Computed values

With r2SCAN+rVV10, we obtain for MnS4Ta [C2/m] a layer thickness between outermost nuclei of 2.85 Å, a layer strain when freed of 0.0 %, a layer spacing in the crystal of 5.74 Å and a shortest contact between layers of 3.51 Å.

Calculations on AlTe [R3m] with r2SCAN+rVV10 yield an exfoliation energy of 13.9 meV/Å², an exfoliation energy of 50 meV/atom and a layer ionisation energy of 5.58 eV.

Calculations on a (010) slab of antiferroelectric sodium cyanide [Pmmn] (NaCN-terminated, with NaCN beneath, from the bulk band edges) with r2SCAN yield an electron affinity of 1.33 eV.

Calculations on Ba on Hf's site next to N on O's site in monoclinic HfO2 [P21/c] with HSE06 (remark: Ba_Hf–N_O(+4) may not be converged; the host may rearrange around Ba_Hf–N_O(+3); the host may rearrange around Ba_Hf–N_O(+4)) yield a transition level above valence band (+4/+3) of 0.22 eV and a transition level below conduction band (+4/+3) of 5.47 eV.

Calculations on a (100) slab of ordered FeSe1.5S0.5 [Pm] (S-terminated, with Fe beneath, from the bulk band edges) with r2SCAN yield an electron affinity of 4.74 eV.

With r2SCAN with HSE06 band edges, we obtain for P on Zn's site in chalcopyrite ZnGeP2 [I-42d] a transition level above valence band (0/-1) of 1.32 eV and a transition level below conduction band (0/-1) of 0.57 eV.

Calculations on a self-trapped hole in ZnPtF6 [R-3] with r2SCAN yield a trapping energy of 0.64 eV, a level above valence band of 1.53 eV, a distortion energy of 0.89 eV and a hopping barrier of 0.22 eV.

Calculations on a dilute Nb solute in HfNi2Sb [P63/mmc] with r2SCAN (remark: it replaces Hf) yield a heat of solution at saturation of 0.16 eV and a change of volume of -2.7 Å³ per solute atom.

With HSE06, we obtain for Y on La's site next to a vacancy of La in hexagonal La2O3 [P-3m1] (remark: the host may rearrange around Y_La–v_La(0); the host may rearrange around Y_La–v_La(-1)) a transition level above valence band (0/-1) of 0.92 eV and a transition level below conduction band (0/-1) of 4.38 eV.

With r2SCAN with HSE06 band edges, we obtain for H(i) in O9Pb3Ti2Zr [Cm] (Δμ at the growth limit of lowest defect ΔHf) a formation energy with Fermi level in mid gap of 0.63 eV.

With r2SCAN with HSE06 band edges, we obtain for S on P's site in CuIn2PS2 [I-4m2] (in the growth that favours it most) a formation energy with Fermi level at valence band top (charge +1) of -0.54 eV and a formation energy with Fermi level at valence band top (charge 0) of 0.43 eV.

With r2SCAN with HSE06 band edges, we obtain for Va(Ag) in Ag2BaS2 [P-3m1] (Δμ at the growth limit of lowest defect ΔHf) a formation energy with Fermi level in mid gap of 0.26 eV.

With HSE06, we obtain for a (110) slab of Ca2CuF8 [C2/m] (F-terminated, with Cu beneath, from the bulk band edges) (remark: The electron affinity lies outside the usual range, so it may be wrong) an electron affinity of 9.84 eV.

With r2SCAN with HSE06 band edges, we obtain for Sn(As) in As2Hf2IrRh [Pm] (Wyckoff 1b, (x, y, z) = (0.62, 0.5, 0.38)) a transition level above valence band (0/-1) of 0.01 eV and a transition level below conduction band (0/-1) of 0.55 eV.

With HSE06, we obtain for a (10-10) slab of hexagonal digallium trisulfide [P61] (Ga-terminated, with Ga3S6 beneath, from the bulk band edges) an electron affinity of 3.56 eV.

Calculations on a random alloy of PbxGe1−xTe (x = 0.629) [Fm-3m] with r2SCAN+rVV10 (remark: The cell didn't keep the structure that is given, since the atoms of one kind of site moved 0.13 Å together, so its values are those of a distorted form) yield a formation energy of -0.29 eV/atom.